Task: estimate the r2SCAN result for a neutral Rh vacancy in tetragonal Ni2RhFe (I4/mmm) (36-atom cell, μ_i = μ_i(pure element)).
Answer: formation energy 1.89 eV